Calculated properties

Within PET-MAD-S 1.6 (machine-learned potential), Li1 P1 Se2 [Cc] is found to have a cell volume per atom of 21.9 Å³/atom.

Within PBE, C10 Si8 Sn1 Ta1 [R3m] (remark: doubtful: it includes the strain energy of another functional's geometry) is found to have a formation energy of -0.02 eV per atom.

Within PBE, Hg2 Se1 Te6 Zn5 [Imm2] (remark: doubtful: the gap is so narrow that the bands may be inverted) is found to have an electron effective mass m* of 0.04 m_0.

Within PET-OMat-S (machine-learned potential), TaW2Mo2 [C2/m] (-0.8% biaxial strain in the (001) plane) is found to have an energy difference ΔE with respect to the unstrained lattice of 2.523 meV/atom and a mean in-plane stress (negative in compression) of -3.071 GPa.